First-principles data

AgAu₁₁In₄Pd₂₀Ti₄ (P2/m) by r2SCAN → ΔHf -0.44 eV per atom
TlLaO3 (P63cm), (11-20) surface by r2SCAN → ionisation energy 5.56 eV
ordered In₀.₇₅Al₀.₂₅As (I4̄2m) by HSE06 → volume 26.9 Å3/atom
FeSi₆₄ (P4̄3m) by r2SCAN → density 2.38 g/cm3, energy relative to the most stable decomposition products 37 meV per atom, cohesive energy Ec 4.64 eV per atom
Mg₂NiY (Cmcm) by r2SCAN → shear modulus of elasticity 29 GPa, elastic modulus 73 GPa
GaLiO₄Zn₂ (Pmn2₁) by HSE06 → calculated Eg 3.71 eV
BaCdS₂ (101) surface (Pnma) by r2SCAN+rVV10 → ionisation energy 4.86 eV
NbRe₂Se₂Ta₄ (I4/mmm) by rev-vdW-DF2 → density 13.81 g/cm3, energy relative to the most stable decomposition products 180 meV per atom, density of states at the Fermi level 0.79 per eV per atom